Simulation summary

r2SCAN+rVV10 run on Ru(0001) (clean surface), surface Ru atom (bonded to 9 Ru, and to Cl of the adsorbate; level with the adsorbate-free surface's top heavy atom) beside intact adsorbed HCl, coverage 0.99 per nm² (remark: at best metastable, as a reacted form is lower) finished: shortest bond length Ru-Ru = 2.60 Å, longest bond length Ru-Ru = 2.73 Å, bond length Ru-Cl (to the adsorbate) = 2.57 Å